Computed values

With LDA, we obtain for a Ta(Ti) center in Au₄Ti (#87) (25% Ta-doped) a lattice parameter a of 6.387 angstrom, a cell parameter along the c axis of 3.992 angstrom, a ⟨d⟩ from the doped site to its 12 NNs of 2.836 angstrom and a change in average atomic volume of 0.668 %.
Calculations on a (101)-oriented surface of defect stannite zinc indium selenide (t_film = 15.7 Å) with PBE+D3(BJ) yield a conduction band minimum below the vacuum level of 4.9 eV.
With PBE, we obtain for PbNi₂Hf₂Si (#115) a mean atomic volume of 18 Å3/atom.
Calculations on SiGe₂C₂ (#8) with GFN1-xTB (tight binding) yield a mean atomic volume of 15 Å3/atom.